Simulation summary

## orthorhombic Ag5BiSe4 in No. 71
HSE06+SOC results
ratio of c-axis electrical conductivity to relaxation time at 300 K without doping: 2.3e-05 ×10¹⁸ per Ω m s
ratio of c-axis electrical conductivity to relaxation time at 600 K without doping: 0.0060 ×10¹⁸ per Ω m s
ratio of c-axis electrical conductivity to relaxation time at 900 K without doping: 0.079 ×10¹⁸ per Ω m s

## tetragonal LaCoIn5 in No. 123
DFT (r2SCAN) results
average vibrational frequency of the lanthanum atoms: 121 1/cm
average vibrational frequency of the cobalt atoms: 156 1/cm
average vibrational frequency of the indium atoms: 100 1/cm

## triclinic Ge5Si11 in No. 1
HSE06+SOC results
intrinsic electron or hole concentration at 600 K: 2.5e+15 cm^-3
intrinsic electron or hole concentration at 900 K: 1.5e+17 cm^-3

## monoclinic Cu2WO5 in No. 12
DFT (r2SCAN) results
first-neighbor distance r(W–O): 1.75 Å
first-neighbor distance r(Cu–O): 1.90 Å